PET-OMAD-S (machine-learned potential) gives CdZn₂ (P6/mmm, no. 191) a cell volume per atom of 16.8 A^3/atom.

r2SCAN+D3(BJ) gives HfSnSSe₃ (P3m1, no. 156) a cell volume per atom of 24.8 A^3/atom.